Computed values

MoNi$_3$ (space group #166) (lattice fixed to that of MoPd$_3$) was studied in PBEsol (remark: doubtful: two programs disagree under PBEsol), where its spin polarization near the Fermi level equals -50.63 % and its largest local spin magnetic moment μ$_{spin}$ equals 0.615 μ_B.